Computed values

With DD-PBE0 on HSE06 geometries, we obtain for the zinc-hydrogen pair (Zn_Ga–Hᵢ) in beta-Ga₂O₃ (charge +1, spin 1/2, on the Ga site with 4 O at a mean 1.84 Å, about C1 symmetry, nucleus: Ga with 4 O at 1.81 to 1.86 Å, 3.3 Å from the atom with the most spin) (remark: the isotropic part lacks core polarization) a gallium-69 contact hyperfine constant of -26.0 MHz and a b(⁶⁹Ga) (axial hf term, A∥ = a + 2b) of 0.47 MHz.